DFT results

YCuBC (P4/nmm), nickel substitutional on copper, 1/8 substitution by TM → D(E) averaged from about 0.4 eV below to about 0.4 eV above E$_{F}$ 0.304 states/eV per atom
CsPH (P1), barium substitutional on cesium (10-fold site), 1/12 substitution by DFT (LDA) → theoretical largest gap near E$_{F}$ 1.688 eV, theoretical electronic gap between occupied and empty levels 0.000 eV
LuCuSi (P6$_{3}$/mmc), (11$\bar{2}$0) facet, 6.1-Å-thick slab by DFT-PBEsol → E$_{vac}$ − E$_{F}$ 4.38 eV
CsRbSn$_{2}$O$_{3}$ (R$\bar{3}$m), neutral tin-site vacancy, 28-site supercell by BEEF-vdW (remark: doubtful: the moment doesn't fit the electron count, so bands are partly filled on this k-mesh) → cell spin magnetic moment 0.604 μB, maximum spin magnetic moment on a single atom 0.046 μB
Mg$_{2}$ZrTi (P4mm), (110) facet, 6.3-Å-thick slab by hybrid DFT (HSE06) → E$_{vac}$ − E$_{F}$ 3.40 eV
Mg$_{2}$In$_{3}$GaO$_{8}$ (R$\bar{3}$m), neutral gallium-site vacancy, 56-site supercell by PBEsol+SOC → cell spin magnetic moment 2.981 μB, maximum spin magnetic moment on a single atom 0.273 μB, largest absolute orbital contribution to an atom's magnetic moment 0.001 μB
CsRhSe$_{2}$ (R3m) by MACE-MPA-0 (machine-learned potential) → elastic constant C$_{44}$ 19.37 GPa, Poisson's ratio (Voigt–Reuss–Hill average) 0.298, speed of sound (longitudinal, polycrystalline) 3.696 km/s, S-wave velocity of the polycrystalline material 1.982 km/s, Θ$_{D}$ (elastic) 220.9 K
manganese(II) tungstate (P$\bar{1}$) by DFT (r2SCAN) → D(E) averaged from about 0.4 eV below to about 0.4 eV above E$_{F}$ 0.176 states/eV per atom, maximum spin magnetic moment on a single atom 4.152 μB [measured: MnWO4 (P2/c): ordered moment = 4.42 μB (for Mn)]
NaLi$_{2}$LaP$_{2}$ (P$\bar{3}$m1) by DFT-PBEsol → volume 18.8 Å³/atom
MgZrPd (P31m) by hybrid DFT (HSE06) → D(E) averaged from about 0.4 eV below to about 0.4 eV above E$_{F}$ 0.665 states/eV per atom
RbZnInAs$_{2}$ (C2/m) by r²SCAN+D4+SOC → electron effective mass m* 0.13 m_0
monoclinic NiTi by PET-OMat-S (machine-learned potential) → ΔH$_{f}$ -0.40 eV per atom [measured: NiTi (phase not stated): formation enthalpy = -67 kJ/mol (298 K)]
Y2Te3 (Fddd), (100) surface, 8.6 Å film by hybrid DFT (HSE06) → avg. NN distance r$_{NN}$ 2.922 Å, geometric slab thickness excluding atomic radii 7.488 Å, minimum atomic pair distance r$_{min}$ 2.834 Å
Ti$_{3}$Ru$_{2}$ (P4/mmm), (101) facet, 9.0-Å-thick slab by r²SCAN+rVV10 → D(E) averaged from about 0.2 eV below to about 0.2 eV above E$_{F}$ 0.742 states/eV per atom
CoGa2Al6 (Immm), (010) surface, 11.9 Å film by hybrid DFT (HSE06) → theoretical electronic band gap 0.00 eV
BaSr$_{3}$Cu$_{2}$ (C2/m), (110) facet, 8.3-Å-thick slab by hybrid DFT (HSE06) (remark: doubtful: it includes the strain energy of another functional's geometry) → specific surface energy 0.48 J/m2
AuCuZn$_{2}$ (Pmmn) by DFT (LDA) → D(E) averaged from about 0.2 eV below to about 0.2 eV above E$_{F}$ 0.279 states/eV per atom
A15 Ti$_{3}$Pt, iridium substitutional on titanium, 1/24 substitution by DFT (r2SCAN) → substitution energy E$_{sub}$ -1.44 eV
Be$_{4}$Si$_{3}$GeP$_{2}$Sb$_{2}$As$_{4}$ (P1) by MACE-MPA-0 (machine-learned potential) → ΔH$_{f}$ -0.14 eV per atom
Ti2PSb (P63/mmc), Ge substituting for Sb, 1 in 8 by PET-OMat-S (machine-learned potential) → substitution energy E$_{sub}$ 0.23 eV
Hf$_{5}$ZrC$_{4}$N$_{2}$ (P3m1), phosphorus substitutional on carbon (site 1 of 4), 1/16 substitution by hybrid DFT (HSE06) → substitution energy E$_{sub}$ 1.72 eV
AgF$_{2}$H (R$\bar{3}$m), neutral fluorine-site vacancy, 32-site supercell by hybrid DFT (HSE06) (remark: doubtful) → theoretical largest gap near E$_{F}$ 1.191 eV
AgRh5Se8 (I-4m2), neutral Rh vacancy (4-fold site), 28-atom cell by r²SCAN+SOC → D(E) averaged from about 0.4 eV below to about 0.4 eV above E$_{F}$ 0.534 states/eV per atom
SrZrPd2 (P4/mmm), neutral Zr vacancy, 32-atom cell, from the pure elements by r²SCAN+D3(BJ) → E$_{f}$ 2.87 eV